gaseous BCl(NMe2), name: chloro(dimethylamido)boron | binary-encounter-Bethe (BEB) theory on Hartree-Fock orbitals with an ωB97M-V threshold (remark: not checked against measurements) | peak total electron-impact ionisation cross-section: 12.3 Å² | electron energy at the peak of the ionisation cross section: 74 eV
a 2-atom Pt cluster on hydroxylated α-Al2O3(0001), with 15.3 bridging OH per nm², lowest flat-lying form | r2SCAN+rVV10 | d_min(Pt-Pt) in the cluster: 2.44 Å | nearest-neighbour distance to surface O: 2.10 Å | Bader charge transfer from the cluster to the support (positive when the cluster loses electrons): -0.17 e | net Hirshfeld spin moment of the cluster: 1.8 μB | energy to detach the cluster from the support with its shape held frozen (positive if bound): 1.49 eV
bare amorphous HfO2, etch step CHF3(g) → CF2 (near the surface, with no covalent bond to it) + F (on 1 Hf) + H (on 1 O) (CHF3 breaking its C-F bond), 1.19 nm² cell | ωB97M-V//r2SCAN+rVV10 (remark: not checked against measurements; one patch of a glass that a learned potential made) | adsorption energy of the unreacted molecule (negative = exothermic): -0.89 eV | energy of the product relative to the separated reactants: -0.77 eV
the aqueous cleavage of the B-F bond of [BF3-F]⁻ by acid hydrolysis with H3O⁺, 3 further explicit waters, etchant at 1 mol/L, direct path with no adduct | r2SCAN-D4/SMD//B3LYP-D4 (remark: this method missed its lab check; the change with temperature is unreliable) | log10 k (Eyring, per bond, k in s⁻¹, 80 °C, 1 M etchant): -5.4 | log10 k (Eyring, per bond, k in s⁻¹, 160 °C, 1 M etchant): -3.3
layered hexagonal ZnO doped with 8.33 cat% Cd, held flat, stress-free, one quasi-random Zn44Cd4O48 cell | DFT (LDA) (remark: not checked against measurements) | ΔE vs. wurtzite (B4): 119.8 meV per formula unit
aqueous cleavage of the Sn-O bond of Sn(OH)3-OSn(OH)2CH3 (a cluster model of a tin-oxo resist) by HF with H3O⁺, 3 further explicit waters, etchant at 1 mol/L, its parts already together, a path on which the metal first binds the new group | ωB97M-V/C-PCM//B3LYP-D4 (remark: this method missed its lab check; includes the metal's uptake of water; the metal may hold too few waters; forms with a further bridge, which can be much lower, were left out) | reactant-complex free energy at 25 °C, referenced to the free reactants: -88.7 kJ mol⁻¹ | free energy of the Sn–F bond-forming transition state TS1 relative to the isolated reactants at 25 °C: -54.2 kJ mol⁻¹ | free energy of intermediate 1 (bond not yet cleaved, new ligand other than water bound to the metal) at 25 °C with respect to the separated reactants: -121.4 kJ mol⁻¹ | free energy at 25 °C of the second activated complex (2 hydrogen transfers) relative to the sum of the individual reactant free energies: -101.5 kJ mol⁻¹ | free energy of intermediate 2, with the bond unbroken and a new non-aqua ligand on the metal centre, relative to the isolated reactants at 25 °C: -117.6 kJ mol⁻¹ | free energy at 25 °C of the third activated complex (cleavage of the Sn-O bond) with the separated reactants taken as zero: -84.7 kJ mol⁻¹
MoIr3 (P63/mmc), averaged over orientations, single crystal with fully diffuse surfaces | r2SCAN + a Boltzmann size-effect model (remark: not checked against measurements; its bulk resistivity comes from a calculation that missed its lab check) | thin-film resistivity at 295 K and 5 nm thickness: 24.3 μΩ·cm | thin-film resistivity at 295 K and 10 nm thickness: 19.5 μΩ·cm | thin-film resistivity at 295 K and 20 nm thickness: 17.0 μΩ·cm | thin-film resistivity at 295 K and 50 nm thickness: 15.6 μΩ·cm
quartz (silica) (P3221), B_Si-H_i complex, charge -1, spin 1/2, about C1 symmetry, nucleus: O with 1 B at 1.47 Å and 1 Si at 1.58 Å, 2.21 Å from the atom with the most spin | PBEsol on HSE06 geometries (remark: this charge is never the stable one) | ¹⁷O hyperfine coupling (A_xx + A_yy + A_zz)/3: -17.9 MHz | ¹⁷O axial hyperfine parameter b with A∥ = a + 2b: -7.82 MHz | nuclear quadrupole coupling constant of ¹⁷O: -5.84 MHz | spin-up minus spin-down electron count in the atom's Voronoi cell: 0.044 electrons